Computed values

CoScF6 [R-3]
functional: PBE0
largest atomic moment: 3.23 μB
magnetisation: 0.00 T

Ba2ZnF6 [I4/mmm]
functional: r2SCAN
energy of formation: -3.66 eV per atom